DFT results

Within optB88-vdW, RuIrSi$_4$ (11-20) (R-3m) (7.6 Å film) is found to have a work function Φ of 5.0 eV.
Within PBE, RhAuPb$_4$ (100) (I422) (7.1 Å film) is found to have a work function Φ of 3.6 eV.
PdNiSi$_2$ (010) (Pmn2$_1$) (16.1 Å film) was studied in vdW-DF2, where its work function Φ equals 4.8 eV.
Within PBEsol, LuAl$_3$ (0001) (P6$_3$/mmc) (6.9 Å film) is found to have a work function Φ of 3.9 eV.
Within revPBE, PtNiSi$_2$ (110) (P4mm) (4.6 Å film) is found to have a work function Φ of 4.7 eV.
Within PBE, a (110)-cut slab of MoCoSi (about 8 Å thick (on the ordered crystal's own axes), with Pt for the outermost Co) is found to have a work function Φ of 4.8 eV.
Si$_2$C (001) (Fd-3m) (6.1 Å film) was studied in PBEsol, where its work function Φ equals 3.9 eV.
Within r2SCAN, bismuth on the molybdenum site ($\mathrm{Bi_{Mo}}$) in a sheet of ordered W$_{0.5}$Mo$_{0.5}$S$_2$ (25% Bi) is found to have a work function Φ of 5.6 eV.
A two-dimensional (2D) nanosheet of ordered CuS$_{0.5}$Te$_{0.5}$ (P4mm) (2 layers) was studied in LDA (remark: doubtful), where its work function Φ equals 5.0 eV.
Within optB86b-vdW, the (111) surface of fluorite-type CoSi2 (Fm-3m) (12.3 Å film) is found to have a work function Φ of 5.1 eV. Measurements on CoSi2 (Fm-3m) find a work function of 4.4 eV.
ordered Pt$_2$Ge$_{0.5}$Si$_{0.5}$ (010) (C2/m) (8.0 Å film) was studied in PBE, where its work function Φ equals 5.0 eV.
The (0001) surface of trigonal Te (P3121) (8.0 Å film) was studied in PBE, where its work function Φ equals 4.6 eV. When Te (hexagonal, P3121) is measured, the work function is 4.95 eV.
Within PBEsol, a (10-10)-oriented surface of yuanjiangite (AuSn) (15.0 Å film) is found to have a work function Φ of 4.3 eV.
Within PBEsol, a neutral Bi-on-Te antisite defect (Bi_Te) (next to 3 Bi) in a sheet of GeBiSbTe4 (28-atom simulation cell) (remark: doubtful) is found to have a work function Φ of 5.1 eV.
fcc Al (001) (6.0 Å film) was studied in optB88-vdW, where its work function Φ equals 4.6 eV. In the lab, the (001) surface of Al (Fm-3m) shows a work function of 4.41 eV (fcc, (001) face).
The (110) surface of KHg2 (Imma) (8.6 Å film) was studied in LDA, where its work function Φ equals 3.1 eV.
Within LDA, a two-dimensional (2D) nanosheet of MoSTe (R3m) (2 layers) (remark: doubtful) is found to have a work function Φ of 3.6 eV.
A sheet of YCI (C2/m) (1 layer) was studied in r2SCAN, where its work function Φ equals 4.4 eV.
Within PBE, VWMoSi$_6$ (100) (Fmm2) (6.8 Å film) is found to have a work function Φ of 4.2 eV.
The (110) surface of rock-salt TaC (Fm-3m) (11.0 Å film) was studied in PBEsol, where its work function Φ equals 4.2 eV. When TaC (Fm-3m) is measured, the work function is 3.7 eV (vacuum work function).
TaWO$_4$ (110) (I4$_1$md) (9.8 Å film) was studied in PBEsol, where its work function Φ equals 4.9 eV.
Within PBEsol, TiW (100) (Cmmm) (7.9 Å film) is found to have a work function Φ of 3.9 eV.
Within rVV10, a (001)-cut slab of PdGe (about 10 Å thick, with Si for the outermost Ge) is found to have a work function Φ of 4.7 eV.
Within LDA, TaTe$_4$ (100) (P4/mcc) (19.8 Å film) is found to have a work function Φ of 4.9 eV.
The (110) surface of ScAu2In (Fm-3m) (7.1 Å film) was studied in PBEsol, where its work function Φ equals 4.2 eV.
TaAs (110) (I4$_1$md) (6.1 Å film) was studied in PBE, where its work function Φ equals 4.1 eV.
The (111) surface of NaTl-type LiZn (Fd-3m) (14.0 Å film) was studied in PBEsol, where its work function Φ equals 4.1 eV.
Within PBE, ordered Mg$_{0.5}$Zn$_{0.5}$ (100) (Pmmn) (9.3 Å film) is found to have a work function Φ of 3.5 eV.
Within PBE, ordered TiGa$_{0.5}$Al$_{0.5}$ (110) (P4/mmm) (8.0 Å film) is found to have a work function Φ of 4.0 eV.
Within PBEsol, a neutral bismuth-on-manganese antisite ($\mathrm{Bi_{Mn}}$) in a sheet of MnBi$_2$Te$_4$ (28-atom cell) is found to have a work function Φ of 4.0 eV.
Within PBE, In$_6$Al (100) (C2/m) (5.8 Å film) is found to have a work function Φ of 3.9 eV.
The (001) surface of Ta2NbC3 (Immm) (19.0 Å film) was studied in RPBE, where its work function Φ equals 3.7 eV.